Simulation summary

## Sb₅AlN₃P₃ (No. 156), keeping the In₅AlN₃P₃ lattice
HSE06 results
calculated E_gap: 0.00 eV

## Al₆BSb₇ (No. 160)
TPSS results
calculated E_gap: 0.00 eV

## In2GaAl3As4Sb2 (Cm)
HSE06 results
calculated E_gap: 0.40 eV

## SnMo2S5Se (Cm), -1% biaxial strain in the (001) plane
r2SCAN+rVV10 results
calculated E_gap: 0.00 eV

## TaCoNiCu (Pmmm)
HSE12 results
calculated E_gap: 0.00 eV

## Sc₃IrPt₂ (No. 12)
HSE06 results
calculated E_gap: 0.00 eV

## YPtAu2 (P4/mmm)
HSE06 results
calculated E_gap: 0.00 eV

## MoPt2 (Immm)
HSE06 results
calculated E_gap: 0.00 eV

## SnPbCl4 (P-1)
mBJ results
calculated E_gap: 3.82 eV

## HfSnO₄ (No. 14)
DSH results
calculated E_gap: 5.41 eV

## TaVCu₆Zn₄ (No. 139), at 10 gigapascals
r²SCAN results
calculated E_gap: 0.00 eV

## Ti₄NiAl (No. 97)
HSE06 results
calculated E_gap: 0.00 eV

## Sc₄PTe₄ (No. 12)
HSE06 results
calculated E_gap: 0.00 eV

## bismuth sulphide (Bi₂S₃) (No. 11)
HSE06 results
remark: doubtful: it relaxed to a cell whose proportions differ from the given one's by over 8%
calculated E_gap: 2.11 eV
lab value: Bi2S3 (orthorhombic, Pnma): band gap 1.3 eV

## SnPb₅S₂Se₄ (No. 12)
optB86b-vdW results
remark: doubtful: so small a gap may close between the k-points
calculated E_gap: 0.06 eV

## Rb₂PdAsP (No. 11), (001) in-plane biaxial strain of -1.2%
DD-RSH-CAM results
calculated E_gap: 1.91 eV

## HfV₂Rh₉ (No. 164), +1.6% biaxial strain in (0001), no Poisson relaxation
r2SCAN+SOC results
calculated E_gap: 0.00 eV

## GeSn₂Si (No. 8)
r2SCAN+rVV10 results
calculated E_gap: 0.00 eV

## LaZn₂Al₂ (No. 123), keeping the SrZn₂Al₂ lattice
HSE06 results
calculated E_gap: 0.00 eV

## LiMoOsAl (No. 216)
HSE12s results
calculated E_gap: 0.00 eV

## InAl₃Sb₄ (No. 160)
DD-r2SCANH results
calculated E_gap: 1.52 eV

## W₂CrSe₄Te₂ (No. 156), -3.6% uniaxial deformation along [0001], cell otherwise fixed
HSEsol results
remark: not the ground state; doubtful
calculated E_gap: 1.15 eV

## LiCl₃ (No. 166)
PBEsol results
calculated E_gap: 1.82 eV

## AlB₂P₃ (No. 156), at 5 gigapascals
PBEsol results
calculated E_gap: 0.00 eV

## TiSnSe₂Te₂ (No. 12)
HSE06 results
calculated E_gap: 0.00 eV

## Sc₃GaO (No. 194)
HSE06 results
calculated E_gap: 0.00 eV

## ScHfRuNi (No. 216)
HSE06 results
calculated E_gap: 0.00 eV

## Pt₁₀PdAu (No. 12)
HSE06 results
calculated E_gap: 0.00 eV

## HgZn₄Te₅ (No. 160), at 2 gigapascals
AM05 results
calculated E_gap: 0.51 eV

## Ga₆Se₅S (No. 156), at 6 gigapascals
evGW@r2SCAN results
calculated E_gap: 1.70 eV

## MgZnSSe (No. 160)
HSE06 results
calculated E_gap: 3.05 eV

## SnGe (No. 164), at 4 gigapascals
HSE06 results
calculated E_gap: 0.00 eV